DFT results

## Rb4In5 in F-43m
a learned potential, on a structure that the potential relaxed and DFT didn't results
volume of the MLFF-optimized structure without DFT optimization: 37.23 Å³/atom
MLFF formation energy E_form of the MLFF-optimised structure without DFT re-optimisation: 0.027 eV per atom
ΔE_MLIP vs. competing phases (MLIP-relaxed, not DFT-relaxed): 184 meV atom⁻¹